formula & symmetry & system & method & remark & formation energy E_f [eV] \\
\hline
Y2Ge2Bi & P4/mbm & neutral Y vacancy, 30-atom cell, from the pure elements & DFT-r2SCAN & doubtful & 2.3 \\